Compound & Symmetry & Case & Functional & Remark & Surface energy σ [J m⁻²] \\
\hline
PbMgSeTe & R3m, rhombohedral & (11-20) facet, d_slab = 8.5 Å & r2SCAN & doubtful: it includes the strain energy of another functional's geometry & 0.32 \\
PtNiGe2 & P21/c, monoclinic & (010) facet, d_slab = 8.9 Å & r2SCAN & doubtful: it includes the strain energy of another functional's geometry & 1.17 \\